| Crystal | Symmetry | System | Theory | Remark | Result |
|---|---|---|---|---|---|
| RhSi (rhodium silicide) | Pnma | added Cl atom, occupying a Si site after displacing its Si atom | RPBE | not checked against measurements; may not be converged with the cell's size; may depend on the cell's size | ΔEf relative to the most stable Cl site (Rh-rich limit set by E_f = 0 for a native defect) 4.02 eV; ΔEf relative to the most stable Cl site (Si-rich limit set by E_f = 0 for a native defect) 2.87 eV; relative formation energy of Cl (most stable site = 0) at chemical potentials midway between the two limits 2.61 eV |
| Al6Re | Cmcm | off-center Cl on Al's site, the 8f Al site | RPBE | not checked against measurements; a lower pair with a displaced host atom isn't counted; only metastable, as the same atoms are lower as a pair | ΔEf relative to the most stable Cl site (Al-rich limit set by E_f = 0 for a native defect) 1.22 eV; ΔEf relative to the most stable Cl site (Re-rich limit set by E_f = 0 for a native defect) 0.00 eV; relative formation energy of Cl (most stable site = 0) at chemical potentials midway between the two limits 0.21 eV |